Calculated properties

Ag8In3Sn (space group Imm2); SevenNet-0 (machine-learned potential); E_form: -0.04 eV/atom
BTeF (space group R3m); r2SCAN+D3(BJ); E_form: -1.10 eV/atom